[HSE12s] BaPtSiSn₂ (space group I4mm): incompressibility = 77 GPa
[HSE06] AgCa₂ (space group I4/mcm): incompressibility = 27 GPa
[PBEsol] CuZn₂Zr₃ (space group P4mm): incompressibility = 94 GPa
[PET-OMAD-S (machine-learned potential)] Pt₃Ru (space group Pmmm): incompressibility = 277 GPa
[PET-OMAD-S (machine-learned potential)] Zn7Se2S4Te (space group Cm): incompressibility = 67 GPa
[PET-MAD-S 1.6 (machine-learned potential)] HgMgTe₂ (space group P3m1): incompressibility = 37 GPa
[r2SCAN] Cu₂MnS₄Zr (space group Fmm2): incompressibility = 74 GPa
[PBEsol] MgGeN2 (space group I-42d): incompressibility = 156 GPa
[PBEsol] F₃NZn₃ (space group Pm3̄m): incompressibility = 140 GPa
[PBEsol] KSiH3 (space group P21/m): incompressibility = 14 GPa
[LDA] AlBaF₆ (space group Fm3̄m): incompressibility = 53 GPa
[SevenNet-l3i5 (machine-learned potential)] SrTiPt (space group P4/nmm): incompressibility = 56 GPa
[MACE-MPA-0+D3(BJ) (machine-learned potential)] ScIn2AlO6 (space group C2/m): incompressibility = 170 GPa
[PET-OMat-S (machine-learned potential)] HfRuIrAl (space group F-43m): incompressibility = 209 GPa
[PET-OMat-S (machine-learned potential)] As₄CdMg (space group F222), 1 + 1 superlattice: incompressibility = 33 GPa
[PET-OMat-S (machine-learned potential)] lithium thiogallate (LiGaS₂) (space group I4̄2d): incompressibility = 44 GPa
[PET-OMat-S (machine-learned potential)] RbNaIn2Si2 (space group P4mm): incompressibility = 22 GPa
[PBEsol] AgCsF₆Si (space group P312): incompressibility = 25 GPa
[PET-OMat-S (machine-learned potential)] AgGa₂Mg₆ (space group P6̄2m): incompressibility = 47 GPa
[GFN1-xTB (tight binding)] Al₃As₂P (space group Imm2): incompressibility = 68 GPa
[PET-OMat-S (machine-learned potential)] Ca₃Cu₂Pt₆Sr (space group R3m): incompressibility = 109 GPa
[PBEsol] AlNb2Mo2W (space group Cm): incompressibility = 219 GPa
[PBEsol] GaInN₄Y₂ (space group R3m): incompressibility = 127 GPa
[PET-OMat-S (machine-learned potential)] Ag₂PdTi₃ (space group P4/mmm): incompressibility = 112 GPa
[SevenNet-0 (machine-learned potential)] Ba₂CdIn₂MgPt₄ (space group C222): incompressibility = 65 GPa
[PET-OMAD-S (machine-learned potential)] Li₃Pd₄Sc (space group Im3̄m): incompressibility = 90 GPa
[HISS] AcLuS3 (space group Cmcm): incompressibility = 79 GPa
[PBEsol] NbMoSi4 (space group C2/m): incompressibility = 200 GPa
[PBEsol] Na₂SSb₂SeTe₂ (space group P1): incompressibility = 22 GPa
[r2SCAN] Pb3SnSe4 (space group Cmmm): incompressibility = 52 GPa
[PBEsol] AgH₃Na (space group I4/mmm): incompressibility = 64 GPa
[MACE-MPA-0 (machine-learned potential)] IrLiSe₂ (space group P3̄m1): incompressibility = 45 GPa